Calculated properties

crystal; space group; case; functional; remark; energy of formation [eV per atom]
Rh3Ir; P63/mmc; -; WC; doubtful: it includes the strain energy of another functional's geometry; 0.0
W4Ni; I4/m; -; GGA-PBEsol; -; 0.2
Ta4Al3Si3; P2/c; SL with (m, n) = (2, 2); PET-OMat-S (machine-learned potential); -; -0.3
LaCuAuGa2; I-4m2; -; GGA-PBEsol; -; -0.6